Computed values

CoPtGeSi (Pmn21)
functional: GGA-PBEsol
N(E) within ~0.2 eV of E_F: 0.195 states/eV per atom

CdCu2 (I4/mmm, #139), fixed ScCu2 cell
functional: GGA-PBEsol
N(E) within ~0.2 eV of E_F: 0.298 states/eV per atom
mean carrier speed at the Fermi energy: 12.25 10⁵ m/s

CSi (Pmm2, #25)
functional: TPSS
N(E) within ~0.2 eV of E_F: 0.144 states/eV per atom

CoFeMn2 (P4mm, #99), biaxially strained by +1.5% in the (110) plane
functional: GGA-PBE
N(E) within ~0.2 eV of E_F: 0.913 states/eV per atom
mean carrier speed at the Fermi energy: 1.957 10⁵ m/s
spin polarization around the Fermi energy: 54.29 %
largest atomic spin magnetic moment: 2.684 μB
strain energy per atom: 5.332 meV/atom
mean in-plane stress σ_∥ (positive = tensile): 5.095 GPa